{"formula": "gallium nitride (GaN)", "case": "pair made of Zn at the Ga position and a F interstitial, charge -1, spin 1/2, about Cs symmetry, nucleus: Ga with 4 N at 1.89 to 1.96 Å, 1.89 Å from the atom with the most spin", "xc": "PBEsol on HSE06 geometries", "⁶⁹Ga nuclear quadrupole coupling eQV_zz/h [MHz]": 18.7, "Voronoi spin population of the atom [electrons]": 0.001}